Calculated properties

## rutile TiO2 (space group P42/mnm), Fe on Ti's site, net spin 3 μB at charge +1 and 4 μB at charge 0
hybrid DFT (HSE06) results
remark: one charge is never the lowest (negative U); the spin is unsure; a lower electronic state was found; depends on the cell's size; such energies were too low in their lab check
E_em for electron capture at q = +1 (vertical, if radiative): 1.77 eV

## HfSiO4 (space group I41/amd), B on Si's site next to a vacancy of O, charge 0, spin 1/2, about Cs symmetry, nucleus: Hf with 7 O at 2.10 to 2.29 Å, 3.61 Å from the atom with the most spin
PBEsol on HSE06 geometries results
remark: hardly checked against measurements for such a metal; the orbital term is left out, and may be large; the isotropic part lacks core polarization
isotropic hyperfine coupling constant of ¹⁷⁷Hf: 75.3 MHz
¹⁷⁷Hf anisotropic hyperfine parameter b (A∥ = a + 2b): 9.87 MHz

## H-covered GaN(0001) surface, reaction SiH2Cl2(g) + H* → SiH2Cl* + HCl(g) (exchange with a surface group; the molecule's Cl atom bonds to the surface group's H atom, and the rest of the molecule stays on the surface) at a surface Ga atom, θ_H = 0.75 ML, cell area 1.05 nm²
HSE06-D3(BJ)//r2SCAN+rVV10 results
remark: not checked against measurements
reactant adsorption energy (negative if bound): -0.84 eV
reaction energy from separated reactants to separated products: 0.50 eV
reaction energy ΔE, separated reactants → adsorbed products (before desorption): -0.40 eV
energy of desorption of the gaseous product: 0.90 eV

## hydroxylated wurtzite ZnO(0001), with 5.6 bridging OH per nm², ordered monolayer of the aminosilane C8H21NSi (O-H* + R-SiMe2(NMe2) → O-SiMe2R* + HNMe2, R = butyl), coverage 2.77 molecules nm⁻², 1 per surface cell
rev-vdW-DF2 results
remark: this kind of calculation missed its lab check; the polar slab has an unscreened field
adlayer thickness from the outermost atom of the uncoated surface to that of the adsorbates, disregarding hydrogen: 6.1 angstrom

## interstitial In in a-SiCN:H with 21 at.% H, q = +1, E_F = E_g/2 above the VBM, average of the lowest-energy sites of all cells
DD-PBE0 on r2SCAN geometries results
remark: not checked against measurements; the glass is a bond-switching model; the guest binds to a flaw of the glass in some cells; the glass settled further in some cells
E_sol (ref. free In atom): -1.12 eV

## (01-12) surface of InF3, reaction In(tfac)2* + F* → In vacancy + InF(tfac)2(g) (tfac = trifluoroacetylacetonate) at a top In atom (originally bonded to 6 F), surface unit cell of 1.17 nm²
r2SCAN+rVV10 results
remark: not checked against measurements; a state may be metastable
desorption energy of the etching product: 4.06 eV

## β-Si3N4(0001), surface coverage 6.0 NH2 nm⁻² and 6.0 NH nm⁻², reaction Hf-N-H* + TiCl4 → Hf-N-TiCl3* + HCl (next cycle's ligand exchange; following N-H* + HfCl4 → N-HfCl3* + HCl and then N-HfCl3* + NH3 → N-HfCl2(NH2)* + HCl and then N-HfCl2(NH2)* + NH3 → N-HfCl(NH2)2* + HCl and then N-HfCl(NH2)2* + NH3 → N-Hf(NH2)3* + HCl; the grafted Hf is bonded to one N and two NH2 of the surface), surface cell area 1.50 nm²
RPBE//r2SCAN+rVV10 results
remark: not checked against measurements
reactant adsorption energy (negative if bound): -0.63 eV
reaction energy from separated reactants to separated products: 0.03 eV
reaction energy from separated reactants to separated products, best site found: 0.15 eV
reaction energy ΔE, separated reactants → adsorbed products (before desorption): -0.70 eV
energy of desorption of the gaseous product: 0.72 eV

## OH-terminated amorphous SiO2 (4.1 OH nm⁻²), band of the wag of CH2 bonded to C and Si (mixed with the rock of CH3 bonded to C; one mode per cell) at the reacting site before the step O-H* + O-Si(nPr)Cl2* → (O)2Si(nPr)Cl* + HCl (earlier: Si(nPr)Cl3 binds at O-H and loses Cl as HCl), 1.5 nm² supercell
DFT (PBEsol) results
remark: not checked against measurements; one small patch, and a learned potential made the glass; rough, from few k-points
IR intensity per cell summed over both in-plane directions: 16 km/mol